formula & symmetry & system & method & remark & result \\
\hline
ErH3O3 & P63/m & (0001) surface, 3.5 Å film & HSE06 & not the ground state & net moment 0.43 μB per atom \\
K2TiBr4I2 & C2/m, No. 12 & (001) surface plane, 18.7 Å film & HSE12 & - & electron affinity 4.11 eV \\
AlMoSr$_4$O$_8$ & #65 & neutral O vacancy defect (VO) (next to 1 Mo), 28 atoms per supercell & r2SCAN & - & density of states within about 0.4 eV of the Fermi level 0.167 states/eV per atom; spin polarisation near the Fermi level 96.63 %; net spin moment of the cell 4 μB \\
AlCo$_6$Ge & #123 & - & SOGGA & - & density of states within about 0.4 eV of the Fermi level 1.221 states/eV per atom; spin polarisation near the Fermi level -64.47 %; largest spin moment on one atom 1.614 μB \\